Calculated properties

Formula, Space group, Case, Theory, Remark, Result
Sc10Ge3Te3, P-62m, "Zr substituting for Sc (next to 3 Ge, 10 Sc and 2 Te), 1 in 20", BLYP, -, electronic DOS in a window of about ±0.4 eV centered on the Fermi energy 0.819 states/eV per atom
orthorhombic tungsten molybdenum telluride WMoTe4, Cmm2, "isolated sheet, 3 layers", rev-vdW-DF2, doubtful, orientationally averaged effective hole mass (harmonic average) 0.517 m0
BaAg2BSe4, I-42m, "(100) surface, 6.8 Å film", HISS, -, calculated energy gap 0.00 eV
SrCaRu2Ge2, P4mm, "neutral Ru interstitial, 24-atom cell", optB88-vdW, -, electronic DOS in a window of about ±0.4 eV centered on the Fermi energy 0.510 states/eV per atom
4H(a)-Se2Ta, -, "La_Ta defect (site 2 of 3), 1 in 16", rev-vdW-DF2, "doubtful: the cells may differ in a second way, such as a distortion that only some of them made, so their differences needn't come from the stated change", electronic DOS in a window of about ±0.4 eV centered on the Fermi energy 0.614 states/eV per atom
hexagonal BaCdOPo, P63mc, "neutral V_Po defect, 32-atom cell", DFT-HSE06, -, calculated widest band gap in the vicinity of the Fermi level 0.826 eV; calculated E_LUMO − E_HOMO 0.826 eV
rhombohedral magnesium cadmium sulfide MgCdS2, R3m, "neutral V_Cd defect (site 1 of 2), 32-atom cell", DFT-r2SCAN, -, average nearest-neighbor outward relaxation at the defect site 0.014 angstrom; largest atomic shift in the host crystal 0.046 angstrom
tetragonal thorium osmium silicide ThOsSi3, I4mm, -, DFT-r2SCAN, -, volume per atom 17.9 Å3/atom